Ca<sub>2</sub>Ir<sub>3</sub>Si (R-3m, no. 166)
functional: HLE17
density of states within about 0.4 eV of the Fermi level: 0.471 states/eV per atom

TiMoAlN (P6<sub>3</sub>mc, no. 186), vanadium incorporated on the Mo sublattice, 1 out of 8
functional: r2SCAN+D3(BJ)-ATM+SOC
density of states within about 0.4 eV of the Fermi level: 0.539 states/eV per atom

Al<sub>3</sub>Sb<sub>2</sub>As (Cmcm, no. 63)
functional: hybrid DFT (HSE06)
density of states within about 0.4 eV of the Fermi level: 0.242 states/eV per atom

Sn4S6SeTe (P3m1), Al substituting for Sn (site 4 of 4), 1 in 16
functional: r2SCAN+D3(BJ)-ATM
density of states within about 0.4 eV of the Fermi level: 0.221 states/eV per atom

Zr<sub>6</sub>GaAl (P-6m2, no. 187)
functional: SG4
density of states within about 0.4 eV of the Fermi level: 0.918 states/eV per atom

La<sub>4</sub>AsTe<sub>7</sub> (P-4m2, no. 115), neutral As self-interstitial, calculated in a cell of 24 atoms
functional: EV93
remark: doubtful: the cell's symmetry or starting geometry may have kept it from a lower structure
density of states within about 0.4 eV of the Fermi level: 0.340 states/eV per atom

B2 CoFe, neutral Fe on the Co site, calculated in a cell of 32 atoms
functional: WC
density of states within about 0.4 eV of the Fermi level: 0.814 states/eV per atom
spin polarisation near the Fermi level: -60.30 %
net spin moment of the cell: 73 μB
largest spin moment on one atom: 2.806 μB

Y<sub>8</sub>FeGa<sub>2</sub> (C2/m, no. 12)
functional: DFT (LDA)
density of states within about 0.4 eV of the Fermi level: 1.047 states/eV per atom

Pd<sub>9</sub>Te<sub>16</sub>N<sub>2</sub> (C2/m, no. 12), near configuration
functional: N12
density of states within about 0.4 eV of the Fermi level: 0.531 states/eV per atom

ScHfTi<sub>2</sub>Sb<sub>2</sub> (I4mm, no. 107)
functional: r2SCAN+D3(BJ)
density of states within about 0.4 eV of the Fermi level: 0.757 states/eV per atom

BaPd<sub>2</sub>InAl (Cmme, no. 67)
functional: N12
density of states within about 0.4 eV of the Fermi level: 0.542 states/eV per atom

Sr<sub>4</sub>SnP (P4/mmm, no. 123), neutral Sn on the P site, calculated in a cell of 24 atoms
functional: DFT (r2SCAN)
density of states within about 0.4 eV of the Fermi level: 0.354 states/eV per atom